Simulation summary

Task: estimate the r²SCAN+rVV10 result for a Si dangling bond (backed by three Si, a centre of the Pb family) near the interface of SiO2 on Si0.75Ge0.25(110) strained to Si (0.7 Å into the Si0.75Ge0.25 from interface 2, total charge 0, reaction: Si-H + H2O → Si-OH + H2) (remark: one path at one site in one model; the bonds that change differ from those named; the reactants have a lower arrangement; the products have a lower arrangement; not checked against measurements).
Answer: reaction energy (final less initial state) 0.28 eV